Calculated properties

isotropic Eliashberg theory in r2SCAN predicts that AlSi2 (space group I41/amd) (spin-orbit: if heavy) has a T$_{c}$ (isotropic Migdal–Eliashberg) of 0.6 K.
r2SCAN predicts that LiBe$_{2}$AlS$_{4}$ (space group P2$_{1}$/c) has an atomic volume of 17.0 Å^3/atom.
r2SCAN predicts that Rh3Zn2Al (space group Cmmm) has a G-modulus of 98 GPa and a modulus of elasticity of 253 GPa.
r2SCAN+rVV10 gives Sn(C$_{2}$H$_{6}$)(HF)$_{2}$F$_{2}$·2H$_{2}$O (space group P1) a G-modulus of 5 GPa and a modulus of elasticity of 13 GPa.
r2SCAN predicts that a (111) slab of CaIn$_{4}$Se$_{7}$ (space group C2) (remark: perhaps lowered by a distortion) has a γ$_{surf}$ of 0.41 J/m2.
r2SCAN+rVV10 predicts that Ba2Sb3As (space group Pm) has an E$_{form}$ of -0.89 eV per atom.
r2SCAN, harmonic predicts that NbGaAl$_{4}$ (space group P6$_{3}$22) has a minimum optical phonon frequency at q = 0 (r2SCAN, imaginary given as negative) of 99 cm⁻¹, a frequency of the top phonon branch at Γ at the r2SCAN level, ignoring LO-TO splitting of 357 cm⁻¹, a lowest cell-doubling phonon frequency (r2SCAN, negative if imaginary) of 61 cm⁻¹, a r2SCAN most negative phonon frequency (0 if no imaginary modes) of 0 cm⁻¹, a highest r2SCAN phonon frequency of 357 cm⁻¹ and a r²SCAN mean phonon frequency of 207 cm⁻¹.
a learned potential, harmonic, on a structure that the potential relaxed and DFT didn't predicts that BaTa$_{2}$Si$_{4}$O$_{14}$ (space group Pc) has a lowest Γ-point optical phonon frequency from a machine-learned potential (negative if imaginary) of 63 cm⁻¹, a ML-potential frequency of the top Gamma-point phonon excluding the LO shift of 1247 cm⁻¹, a lowest cell-doubling zone-boundary phonon frequency (MLIP, imaginary modes shown as negative) of 48 cm⁻¹, a most negative phonon frequency (MLIP, 0 if no imaginary modes) of 0 cm⁻¹, a highest phonon wavenumber calculated with a machine-learning force field of 1310 cm⁻¹ and an average phonon frequency from a machine-learning interatomic potential of 478 cm⁻¹.
r2SCAN+U gives FeAlV$_{2}$O$_{8}$ (space group P$\bar{1}$) a frequency of the softest optical mode at the Brillouin-zone center of 89 cm⁻¹.
r2SCAN gives CaWN$_{2}$ (space group I$\bar{4}$2d) an atomic volume of 13.9 Å^3/atom.
HSE06+D3 predicts that germanium disulphide (space group P2$_{1}$/c) has a magnetic moment of 0.00 Bohr magnetons per atom.
r2SCAN predicts that PtGaAl (space group F$\bar{4}$3m) has a hyperbolic bandwidth of 0.00 eV, a CIE 1976 a,b chroma of 28, a perceptual lightness L* of 93, a redness (a*) of -8, a b* component in CIE L*a*b* color space of 27 and a minimum ħω_p over polarizations of 8.34 eV.